When the (001) face of Pt$_{2}$SnBi in Pmmn (14.8-Å-thick slab) is calculated with r²SCAN, the γ$_{surf}$ is 0.54 J m-2.
We ran GGA-PBEsol on a Ge$_\text{Al}$ center in ordered Sc$_{0.5}$Al$_{0.5}$N in Pmc2$_{1}$ (sublattice concentration 1/8) and found that its substitutional energy is 3.64 eV.
When a neutral Te vacancy in La4SbAs2Te in P2/m (32-atom cell) is calculated with r2SCAN+D3(BJ), the near-Fermi-level density of states (DOS, window half-width ≈ 0.4 eV) is 0.406 states/eV per atom.
When BaPtIn$_{2}$ in Cmcm is calculated with GGA-PBEsol, the mean atomic volume is 25.8 Å^3/atom.